Simulation summary

r2SCAN+rVV10 gives BrINb₂Se₂ (space group Imm2, no. 44) an abs(CQ) for Br of 103 MHz and a position of the highest-frequency peak in the bromine NQR spectrum of 51.4 MHz.